DFT results

The reaction C2H2(g) → C2H2* (addition to dangling bonds; one C atom bonds to each site) at two neighbouring atoms of a step's edge (bare Si and bare Si) on otherwise H-covered Si(001)-(2×1) with SB steps (nonrebonded) (4.73 nm² surface cell) was studied in r²SCAN+rVV10, where its length of the new C-Si bond in the product (shorter of two) equals 1.91 Å and its length of the new C-Si bond in the product (longer of two) equals 1.91 Å.
Within r²SCAN+rVV10, the reaction C3H8(g) → CH(CH3)2* + H* (dissociative adsorption; CH(CH3)2 goes to the Si atom and H to the C atom) at an atom of a step's edge and the lower terrace's nearest (bare Si and bare C) on otherwise H-passivated 4H-SiC(000-1) surface with bilayer-high steps (2.62 nm² surface cell) is found to have a length of the new C-Si bond in the product of 1.98 Å and a length of the new H-C bond in the product of 1.09 Å.